compound  case  functional  remark  ε(+2/+1) − E_VBM, Si₀.₅Ge₀.₅ [eV]  ε(+2/0) − E_VBM, Si₀.₅Ge₀.₅ [eV]
regular Si-Si bond with added 2 H near the interface of SiO2 on relaxed Si0.5Ge0.5(001)  at a depth of 0.7 Å in the Si₀.₅Ge₀.₅ from interface 2  r²SCAN  one site in one model; one charge is only metastable; the passivant doesn't stay bonded at the defect; the same calculation in HSE06 missed its lab check  -0.49  -1.54